DFT results

Sr$_{2}$NiPd$_{3}$Sb$_{4}$ [#115] / HSE06 / computed band gap: 0.00 eV
MgZr$_{2}$Ni$_{9}$ [#123] / r2SCAN / shear modulus: 86.1 GPa / Young's modulus: 222 GPa / Poisson ratio: 0.29 / density: 8.17 g/cm³ / hydrostatic bulk modulus: 173 GPa / universal anisotropy index: 0.39
CsTl$_{2}$ScCl$_{6}$ [#148] / HSE06 / computed least direct gap: 4.96 eV / computed band gap with spin-orbit coupling: 4.74 eV / computed least direct gap with spin-orbit coupling: 4.74 eV
Rb$_{2}$NpBr$_{2}$Cl$_{4}$ [#139] / HSE06 / computed least direct gap: 3.63 eV